Simulation summary

HISS gives Re on Si's site in β-Si3N4 (P63/m) (net spin 1 μB at charge +2 and 2 μB at charge +1) (remark: this method missed its lab check) a transition level above valence band (+2/+1) of 1.01 eV and a transition level below conduction band (+2/+1) of 5.62 eV.